Calculated properties

## monoclinic InGa5Al4Sb10 (Pm, #6)
PBEsol results
remark: doubtful: the gap is so narrow that the bands may be inverted
hole effective mass m_h* harmonically averaged over directions: 0.059 m_0

## trigonal ordered Ga0.5Al0.5Sb (P3m1, #156)
PBE results
computed largest spacing between adjacent energy levels near the Fermi level: 0.414 eV
computed energy gap between occupied and unoccupied states: 0.414 eV